DFT results

Q: What does r2SCAN+rVV10 give for bis(N,N'-diisopropylacetamidinato)iron adsorbed on hydroxylated α-Al2O3(0001), with 15.3 bridging OH per nm² (non-dissociative adsorption, θ = 0.73 nm⁻²) (remark: not checked against measurements)?
A: The binding energy to the surface (negative if bound) is -1.25 eV.

Q: What does B2GP-PLYP-D3(BJ)//ωB97X-D3(BJ) give for the ionizing electron–PH(CF3) collision in the gas phase that yields the PH cation, a neutral CF3 fragment and 2 free electrons (remark: not checked against measurements)?
A: The thermochemical threshold Eth(0 K) is 12.81 eV.

Q: What does r2SCAN give for an O atom (bonded to 2 In and 1 Ga; 3.82 Å from the defect) at an O vacancy holding one H (charge +1; as H on metal; the missing O was bonded to 3 In; nearest metals In at 2.0 Å, In at 2.1 Å, In at 2.3 Å, Zn at 3.1 Å and In at 3.1 Å) in amorphous InGaZnO4 (remark: not checked against measurements; a learned potential made the glass; without the cell's charged background, about 0.2 eV higher per unit of positive charge; with the core hole its sign may differ)?
A: The O 1s binding energy shift in the initial-state approximation, relative to the O mean in the pristine film is -0.08 eV and the initial-state O 1s core-level shift (CLS) from the same atom's binding energy in the pristine structure is -0.28 eV.

Task: estimate the HSE06 result for amorphous In-Ga-Zn oxide (In:Ga:Zn = 3:1:2) (remark: a learned potential made the glass).
Answer: In character of the lowest unoccupied state 31 %, Ga character of the lowest unoccupied state 6 %, Zn character of the lowest unoccupied state 13 % and O character of the lowest unoccupied state 51 %

Q: What does transition-state theory on optB88-vdW//r2SCAN+rVV10 give for the reaction Si(OH)(OtBu)3 → C12H27O4Si* + H* (by O-H scission, opening one of the surface's Si-N bonds; Si(OH)(OtBu)3 = tris(tert-butoxy)(hydroxy)silane) on a-Si3N4 with 4.3 NH2/nm² and 4.3 NH/nm² (at a gas pressure of 10 Pa, in a 1.16 nm² simulation cell) (remark: r2SCAN+rVV10 missed its lab check on sticking probabilities; a lower path may exist; crowded by its periodic images; its edge-sharing tetrahedra may be unusually reactive; one patch of a glass that a learned potential made; the slab has a lower form)?
A: The kB T² d ln k/dT for the reaction from the adsorbed state at 250 °C is 0.80 eV, the log10 of the rate constant from the adsorbed state in s⁻¹ at 250 °C is 4.9, the decadic logarithm of the reverse reaction rate constant, k in s⁻¹, at 250 °C is 1.8 and the log10(r_fwd / s⁻¹) per site at 250 °C, reverse reaction neglected is 4.0.

Q: What does r2SCAN+rVV10 give for a freestanding (101)-oriented Hf0.5Zr0.5O2 thin film 7 cation layers thick, cut from the ferroelectric orthorhombic Pca2_1 phase ([001] polar axis, Hf and Zr on alternating atomic planes, pristine surfaces) (remark: not checked against measurements)?
A: The ratio of mid-film to bulk polar displacement along the bulk polar direction is 57 %, the magnitude of the in-plane cation off-centering relative to the anions at the slab center is 0.167 Å and the polar shift of the cation sublattice against the anion sublattice at the slab center, toward the positive face is 0.064 Å.

Task: estimate the r2SCAN+rVV10 result for Y/1H-MoSe2 free-standing monolayer with one Se2 double vacancy, both Se atoms of a column removed (one Y atom) (at the highest point of the minimum-energy path through the sheet).
Answer: deformation energy of the sheet 3.85 eV

Q: What does RPBE//rev-vdW-DF2 give for AlH(acac)(ads) → AlH(ads) + acac(ads) on Ru(0001) (acac: acetylacetonate) (remark: this method puts whole depositions too far uphill)?
A: The ΔEr (each adsorbed species calculated separately) is 1.98 eV.

Q: What does rev-vdW-DF2 give for the band of the twist of BH2 bonded to two Si (mixed with the wag of H bonded to B and Si; one mode per cell) at the reacting site after the step B2H6(g) → BH3* + BH3(g) (at the two atoms of one dimer (bare Si and bare Si)) on otherwise H-covered Si(001)-2×1 (2.4 nm² cell) (remark: the product may have lower forms)?
A: The harmonic vibrational wavenumber ν̃ is 914 cm-1.

Q: What does r2SCAN-D4/SMD//B3LYP-D4 give for the aqueous cleavage of the Si-Ge bond of SiH2(OH)-GeH3 (a cluster model of SiGe) by OH⁻ (3 further explicit waters, etchant at 1 mol/L, associative path) (remark: this method missed its lab check; in ωB97M-V/SMD it lies below a neighboring minimum, so is no barrier from that side)?
A: The Gibbs energy at 25 °C of the second transition state, where the silicon–germanium bond breaks, referenced to infinitely separated reactants is 4.8 kJ mol⁻¹.

Task: estimate the ωB97M-V//ωB97X-D3(BJ) result for the gas-phase dissociative ionization e⁻ + RhCp(C2H4)2 → RhCp(C2H4) + C2H4⁺ + 2 e⁻ (remark: not checked against measurements).
Answer: thermochemical threshold Eth(0 K) 11.81 eV

Q: What does PBEsol + Boltzmann transport give for Al-terminated L12 Al3Sc(211) with a flat, clean surface (primitive surface cell) (remark: the same calculation in r2SCAN missed its lab check on pure metals)?
A: The diffuse scattering fraction 1 - p (0 for specular scattering) is 0.650, the (ρ_film − ρ0)·t/2 for a thick film with two identical surfaces, averaged over current directions is 15.42 μΩ cm nm, the Δρ·d per surface, thick-film limit, I ∥ [01-1] is 12.62 μΩ cm nm, the Δρ·d per surface, thick-film limit, I ∥ [1-1-1] is 18.23 μΩ cm nm, the unrelaxed 1 − p, with p the Fuchs specularity parameter (0 for specular reflection) is 0.669 and the resistivity increase due to surface scattering times film thickness, per surface, for thick films with specularity set to zero is 23.74 μΩ cm nm.

Q: What does harmonic transition-state theory on optB88-vdW//rev-vdW-DF2 give for cyclo[CH(SiCl)CHCHCHCH]* → cyclo[CH(Si)CHCHCHCH]* + Cl* on Si-terminated tetragonal MoSi2(112) (remark: the same calculation in rev-vdW-DF2 missed its lab check on barriers; the surface itself rearranges)?
A: The lg(k_fwd/s⁻¹) at 200 °C is 7.5, the lg(k_fwd/s⁻¹) at 300 °C is 8.6, the lg(k_fwd/s⁻¹) at 400 °C is 9.3 and the log₁₀(k_−1/s⁻¹), reverse step, per site with θ = 1 for each reacting adsorbate, T = 300 °C is 7.3.

Q: What does transition-state theory on r2SCAN+rVV10 give for the reaction CoCp2 → Co(C5H5)* + C5H5* (CoCp2 = bis(cyclopentadienyl)cobalt) at a full inhibitor layer of aniline (bound by aniline → C6H6N* + ½ H2; 5.4 per nm²) on clean Cu(111) surface (at a gas pressure of 10 Pa, in a 1.48 nm² simulation cell) (remark: not checked against measurements; a surface atom is drawn up, over an unknown barrier; from a constrained structure, not a true saddle; the final products' energy is unknown; with estimated vibrations)?
A: The log10 of the net turnover frequency in s⁻¹ at 150 °C, neglecting competing reactions is -41.8, the log10 of the net turnover frequency in s⁻¹ at 250 °C, neglecting competing reactions is -33.8 and the log10 of the net turnover frequency in s⁻¹ at 350 °C, neglecting competing reactions is -28.3.

Q: What does r2SCAN give for Re at the bcc Mo Σ9 (221)[1-10] symmetric tilt GB (Γ = 1/0.89 atoms/nm²) (remark: only its sign was checked against measurements)?
A: The change in ideal work of separation per segregant atom, Rice-Wang thermodynamic model, segregant remaining at its as-fractured site (negative if embrittling) is 0.75 eV and the work of separation with solute minus that without, per area (solute not moved to another surface site after cleavage) is 0.13 J/m2.

Task: estimate the HSE06 result for an As dangling bond (backed by one Al, one Ga and one In) with added Cl near the interface of Al2O3 on As-terminated In0.5Ga0.5As(001) (0.8 Å deep in In0.5Ga0.5As, measured from interface 2, its As-terminated (001) bottom face adjoining Al2O3) (remark: one site in one model; the passivant doesn't stay bonded at the defect; the defect moves or rebonds away from this site; this method missed its lab check).
Answer: isotropic 75As hyperfine splitting constant of the atom bearing the most spin density, in the -1 charge state 49.8 MHz

Q: What does RPBE give for a 4-atom gold nucleus on the clean distorted cubic TaN(100) surface (lowest-energy structure found, unreacted with the surface) (remark: the same calculation in r2SCAN+rVV10 missed its lab check; the thin slab's layers came apart, and that gain counts as binding; a larger cell may hold a lower, longer shape; a soft, vacancy-free slab, unlike the real crystal)?
A: The Eb/n relative to isolated adatoms (positive = attractive) is 0.13 eV, the adatom detachment energy (one atom, final state an isolated adatom) is 0.31 eV, the formation energy per atom relative to the bulk metal is -0.02 eV, the average binding energy per atom of the supported cluster, free-atom reference (positive = bound) is 2.47 eV and the binding energy relative to separate adsorbed clusters of 2 and 2 atoms (positive if bound) is 0.36 eV.

Task: estimate the rev-vdW-DF2 result for N(CH3)2 overlayer on IrAl(110) with both Al and Ir exposed (slab area 1.02 × 10⁻¹⁴ cm² per cell).
Answer: work function at a coverage of 3.9 per nm² 3.41 eV, mean Bader charge per adsorbate at 3.9 per nm² -0.63 e, work function at a coverage of 4.9 per nm² 3.69 eV, mean Bader charge per adsorbate at 4.9 per nm² -0.58 e, work function at a coverage of 5.9 per nm² 3.72 eV and mean Bader charge per adsorbate at 5.9 per nm² -0.63 e

Task: estimate the transition-state theory on r2SCAN+rVV10 result for Hf(NO3)4 adsorbed on a full inhibitor layer of (dimethylamino)trimethylsilane (bound by SiMe3(NMe2) + H* → SiC3H9* + C2H7N; 2.8 per nm²), less one molecule per cell, on amorphous SiO2 with 4.1 OH per nm² (1.45 nm² cell) (remark: not checked against measurements; one patch of a glass that a learned potential made; the slab has a lower form; with estimated vibrations).
Answer: molecular desorption activation energy from the local Arrhenius slope at 250 °C 1.01 eV, log₁₀ of the Arrhenius prefactor for desorption of the intact molecule, in s⁻¹, at 250 °C 20.1, lg(k_des/s⁻¹), molecular desorption, T = 150 °C 8.1, lg(k_des/s⁻¹), molecular desorption, T = 250 °C 10.4 and lg(k_des/s⁻¹), molecular desorption, T = 350 °C 12.0

Task: estimate the HSE06-D3(BJ)//r2SCAN+rVV10 result for the reaction MoCl5 → MoCl4(NH)* + Cl* (in which its Mo-Cl bond parts, with what it took from the surface in brackets) on AlN(0001) with 75% of the surface Al atoms bearing NH2 and 25% bearing NH3 (1.00 nm² of surface per supercell) (remark: r2SCAN+rVV10 missed its lab check on barriers; includes a surface proton's move; other bonds change too; the polar slab has an unscreened field).
Answer: energy barrier with respect to the adsorbed state 1.72 eV

Q: What does r2SCAN+rVV10 give for wurtzite Al0.67Sc0.33N alloyed with Zn and Ti at 8.33% and 8.33% of the cation sites, respectively (zero external stress, random alloy modelled by one Al24Sc16Ti4Zn4N48 SQS) (remark: this method missed its lab check)?
A: The ε∞ perpendicular to c is 5.49 and the εzz^∞ (z ∥ c) is 5.88.

Q: What does DD-r2SCAN give for a substitutional cobalt atom (Co_C) in cubic C in Fd-3m (most stable geometry for each charge state)?
A: The lowest eigenvalue of the elastic dipole tensor in charge state 0 (positive for lattice expansion) is 17.5 eV, the middle principal value of the elastic dipole tensor Pij at q = 0 (positive = expands the crystal) is 17.8 eV and the largest principal value of the elastic dipole tensor in charge state 0 (positive for lattice expansion) is 33.2 eV.

Task: estimate the rev-vdW-DF2 result for the surface reaction CH3(ads) → CH2(ads) + H(ads) on ScSi(010) with mixed Sc/Si termination (c < a < b) (remark: this method missed its lab check; the program warned about an electronic state).
Answer: transition-state energy relative to the adsorbed reactant 1.61 eV

Task: estimate the HSE06 result for carbon at the bismuth position (C_Bi) in tellurobismuthite (Bi2Te3).
Answer: C–Te nearest-neighbour bond length for charge -1 2.17 Å and C off-site displacement, q = -1 0.85 Å